La₄GeSi (Pmmn) by r²SCAN => minimum lanthanum–germanium bond distance d_min 3.01 Å, La–La nearest-neighbor distance 3.09 Å, minimum lanthanum–silicon bond distance d_min 3.15 Å
Ti₅Al₃ (Cmmm) by r²SCAN => C11 132 GPa, C12 73.2 GPa, C13 98.3 GPa, C22 173 GPa, C23 81.9 GPa, C33 170 GPa
SrYPd₂In₄ (Amm2) by r²SCAN => wavelength of the dip in R(λ) 390 nm, reflectivity at the bottom of the spectral dip 51 %
SrYMgIn (P4mm) by r²SCAN => perceptual lightness L* 79, color coordinate a* 1, b* 1, C* (CIELAB color) 1